Computed values

Ga$_2$AlBP$_3$Sb (space group No. 156), biaxially strained by +1.5% in the (0001) plane; PET-MAD-S 1.6 (machine-learned potential); energy difference ΔE with respect to the unstrained lattice 4.346 meV per atom; half-trace of the in-plane stress tensor (compression negative) 2.287 GPa
SrIn intermetallic (space group No. 63); DFT (LDA) (remark: doubtful: it includes the strain energy of another functional's geometry); ΔE (vs. R$\bar{3}$m phase) -107.1 meV per atom
CaMgPd$_2$Si$_2$ (calcium magnesium palladium silicide) (space group No. 164), uniaxial strain ε = -0.5% along [11$\bar{2}$0]; PET-OMAD-S (machine-learned potential); V/N 17.7 Å³/atom
C$_6$Al$_2$Cl$_{10}$N$_2$S$_4$ (space group No. 2), uniaxial strain ε = +1% along [001]; DFT (LDA) (remark: doubtful); hole conductivity effective mass (directional harmonic mean) 2.546 m0
Rb3K2LiBi2 (space group R-3m); DFT-r2SCAN; single-crystal elastic constant C33 29.15 GPa; single-crystal elastic constant C44 2.29 GPa; Voigt-Reuss-Hill Poisson ratio ν$_{VRH}$ 0.299
LiTiNO (space group No. 59); RPA@r2SCAN (remark: doubtful: it includes the strain energy of another functional's geometry); enthalpy of formation -2.13 eV/atom
Ni$_7$Ga$_3$ intermetallic (space group No. 12); DFT-r2SCAN (remark: doubtful: it includes the strain energy of another functional's geometry); enthalpy of formation -0.31 eV/atom
Mn$_2$Pd$_3$Ge (manganese palladium germanide) (space group No. 164), external pressure of 6 GPa; DFT-HSE06; D(E) averaged from about 0.2 eV below to about 0.2 eV above E$_F$ 0.308 states/eV per atom; spin polarisation of the electronic states near the Fermi level -7.02 %; Voigt–Reuss–Hill shear modulus 38.23 GPa; aggregate Young's modulus Y (VRH) 106.5 GPa; single-crystal elastic constant C11 242.4 GPa; single-crystal elastic constant C12 136.0 GPa